Compound & Space group & Functional & Energy gap from paramagnetic DMFT [eV] & DMFT mass renormalization & DMFT Sommerfeld coefficient C_el/T per formula unit [mJ/(mol K²)] & Maximum DMFT instantaneous local moment √⟨m_z²⟩ [μB] & Largest long-lived local moment along one axis in paramagnetic DMFT [μB] \\
\hline
Ti5HfC5 & C2/m, #12 & r²SCAN+DMFT at 600 K with a fixed double counting, paramagnetic & 0.0 & 1.11 & 9.7 & 1.51 & 0.08 \\